compound  symmetry  method  net spin moment [μ_B/atom]
trigonal intermetallic Fe2Co2PtNi  P-3m1  PBEsol  1.61